When the recoil ejection of SiBr from the surface of hydrogen-terminated silicon (111) surface (one H per topmost atom) after replacing 0.9 hydrogen atoms per square nanometer with bromine (kick along the outward normal to the group SiBr as a whole, which has 3 Si-Si bonds to the surface and whose Si lies 2.26 Å below the highest atom, 1.15 nm² cell at 0 K, one trajectory after a recoil of 18.78 eV) is calculated with r2SCAN molecular dynamics, the m(SiBr) within the atomic spheres at t = 9.09 fs is 0.00 μB, the m(SiBr) within the atomic spheres at t = 18.56 fs is 0.00 μB, the m(SiBr) within the atomic spheres at t = 28.31 fs is 0.00 μB, the m(SiBr) within the atomic spheres at t = 38.43 fs is 0.22 μB, the m(SiBr) within the atomic spheres at t = 50.73 fs is 0.14 μB and the m(SiBr) within the atomic spheres at t = 61.79 fs is 0.16 μB.